Computed values

r2SCAN predicts that an extra Tl atom in porous OSG (SiCOH) with CH3:Si = 2:3 (q = +1, average of the lowest-energy sites of the cells) (remark: the glass is a bond-switching model) has a Bader charge of Tl of 0.85 e and a net spin moment of 0.0 μB.